Simulation summary

With a dielectric-dependent hybrid+SOC, we obtain for the junction between K0.5Ag0.5TaO3 and PbSnO3 on BaTiO3(001) (remark: this method failed a lab check: barrier for electrons) a conduction band discontinuity ΔE_c (positive if higher in the second layer) of -0.170 eV. With r2SCAN+rVV10 with HSE06 band edges, we obtain for hexagonal CdSe(10-10) covered by hexagonal NdGa2(0001) (remark: this method failed a lab check: a barrier's change between two metals on one substrate; 4f levels left out) an n-type barrier height of -0.392 eV and a p-type barrier height of 1.85 eV. With r2SCAN+rVV10, we obtain for Fd-3m La2Hf2O7(110) on Pn-3m Cu2O(110) a work of separation of 1.22 J/m2, a shortest interatomic distance across the interface of 1.77 Å and an interfacial dipole of -1.39 eV. With r2SCAN+rVV10 with HSE06 band edges, we obtain for the cubic RuSe2(100)/tetragonal KN3(001) heterointerface a valence band discontinuity ΔE_v (positive if higher in the film) of 1.32 eV and a conduction band discontinuity ΔE_c (positive if higher in the film) of -2.97 eV.